First-principles data

* LiCl(100) deposited on La2O2Te(102): r2SCAN+rVV10 work of separation 0.509 J/m², shortest distance across 1.90 Å, interface dipole 1.05 eV
* Hf4Mo2GaC5 in P63/mmc: DFT (r2SCAN) volume 12.7 Å³ per atom
* junction between AgNbO3 and SrSnO3, coherently strained to (001)-oriented GdScO3: a dielectric-dependent hybrid + spin-orbit coupling (remark: this method failed a lab check: barrier for electrons) electron barrier from the first layer into the second 0.842 eV
* InHf3O in Pm-3m: DFT (r2SCAN) density 12.51 g/cm³, energy above competing phases 273 meV/atom, cohesive energy 5.87 eV/atom, states at Fermi level 1.07 per eV per atom
* P42/mnm SnO2(101) on Cmc21 Mg2PN3(100): r2SCAN+rVV10 with HSE06 band edges valence offset (film less substrate) -1.11 eV, conduction offset (film less substrate) -3.41 eV
* Cmcm Gd3NbO7(100) on F-43m ZnTe(110): r2SCAN+rVV10 work of separation 1.00 J/m², shortest distance across 1.94 Å
* R-3c Al2O3(0001) on R-3m Bi2Te2Se(0001): r2SCAN+rVV10 with HSE06 band edges valence offset (film less substrate) -2.40 eV, conduction offset (film less substrate) 5.50 eV
* TiO2(110) (P42/mnm) covered by MoO3(100): r2SCAN+rVV10 with HSE06 band edges valence offset (film less substrate) -1.45 eV, conduction offset (film less substrate) -1.62 eV
* CaPtF6(01-12) covered by CdTe(110): r2SCAN+rVV10 with HSE06 band edges valence offset (film less substrate) 3.73 eV, conduction offset (film less substrate) 0.372 eV
* Pm-3m RbCaF3(100) on I4/mmm Rb2CaH4(001): r2SCAN+rVV10 work of separation 0.899 J/m², shortest distance across 2.23 Å, interface dipole -0.297 eV
* WN(10-10) deposited on Li3Sb(100): r2SCAN+rVV10 shortest distance across 2.00 Å, interface dipole 2.39 eV
* Au(110) contact to ZnSe(110): r2SCAN+rVV10 with HSE06 band edges (remark: this method failed a lab check: a barrier's change between two metals on one substrate) electron barrier 1.17 eV, hole barrier 1.17 eV [experiment: Au on ZnSe: Schottky barrier for electrons 1.36 eV (300 K, n-type), Schottky barrier for holes 1.34 eV (interface Fermi level relative to valence band maximum)]
* Lu–GaP(001) interface: DFT (r2SCAN) interface energy -3.12 J/m²
* MgSiN2(010) deposited on ZnP2(001): r2SCAN+rVV10 work of separation 1.25 J/m², shortest distance across 1.97 Å, interface dipole 0.103 eV
* SiO2(101) (P41212) deposited on SnS2(0001): r2SCAN+rVV10 work of separation 0.875 J/m², shortest distance across 1.62 Å, interface dipole 1.86 eV
* P2/c MgWO4(110) on F-43m InP(110): r2SCAN+rVV10 with HSE06 band edges valence offset (film less substrate) -3.06 eV, conduction offset (film less substrate) 0.372 eV
* tetragonal ZrO2(101) deposited on SiC(111)B (F-43m), coincidence cell 2: r2SCAN+rVV10 work of separation 2.22 J/m², shortest distance across 1.48 Å, interface dipole -1.38 eV
* ScAlN2(010) [wurtzite (10-10)] covered by monoclinic HfZrO4(001) [ferroelectric hafnia (100)]: r2SCAN+rVV10 with HSE06 band edges valence offset (film less substrate) -2.32 eV, conduction offset (film less substrate) -0.809 eV
* CuAlTe2(110) covered by AgAlSe2(101): r2SCAN+rVV10 with HSE06 band edges valence offset (film less substrate) -0.764 eV, conduction offset (film less substrate) -0.563 eV
* P63/mmc Ti2AlC(0001) on P42/mnm SnO2(100): r2SCAN+rVV10 (remark: this method failed a lab check: work of separation) work of separation 5.28 J/m²
* Fd-3m TiW(100) [bcc (100)] on F-43m BP(100), fit 2: r2SCAN+rVV10 shortest distance across 2.37 Å
* TiN(100) contact to cubic GaN(100): r2SCAN+rVV10 with HSE06 band edges (remark: this method failed a lab check: a barrier's change between two metals on one substrate) electron barrier 1.22 eV, hole barrier 1.78 eV [experiment: TiN on GaN: Schottky barrier for electrons 0.61 eV]
* Mo2N(001) deposited on HfTe3(001): r2SCAN+rVV10 work of separation 1.61 J/m², shortest distance across 2.80 Å, contact potential -1.09 eV
* Au(111) deposited on MgTiO3(0001): r2SCAN+rVV10 shortest distance across 2.85 Å, interface dipole 0.951 eV